Computed values

Q: What does HISS give for Si on Ga's site with added H near the interface of Si3N4 on the polar faces of GaN (5.9 Å into the GaN from interface 1, the Ga face, (0001), of GaN against Si3N4) (remark: one site in one model; shallow levels aren't counted; the passivant doesn't stay bonded at the defect)?
A: The energetically favoured charge state with EF at the top of the GaN valence band is 2 e and the charge state with the lowest formation energy for EF at the CBM of GaN is 0.00 e.

Q: What does hybrid DFT (HSE06) give for an H interstitial near the SiO2/GaN(1-100) interface (depth of 1.9 Å in amorphous SiO2 from interface 2, 1 O neighbor(s) in charge state +1, 1 Si neighbor(s) in charge state -1) (remark: one site in one model; shallow levels aren't counted; its depth differs with its charge)?
A: The energetically favoured charge state with EF at the top of the GaN valence band is 1 e and the charge state with the lowest formation energy for EF at the CBM of GaN is -1 e.

Q: What does DFT (r2SCAN) give for the oxygen-vacancy–sulfur complex near the interface of Al2O3-capped GaN(0001) (GaN(0001)/a-Al2O3, Ga face, interface 1, distance 0.8 Å into a-Al2O3) (remark: one site in one model; shallow levels aren't counted; includes a wider rearrangement of the stack)?
A: The energetically favoured charge state with EF at the top of the GaN valence band is 2 e and the charge state with the lowest formation energy for EF at the CBM of GaN is 0.00 e.